Computed values

[r2SCAN meta-GGA] Sc3Hf3NbN8 [R-3m]: wavelength at the reflectance minimum = 670 nm, minimum reflectance of the dip = 4 %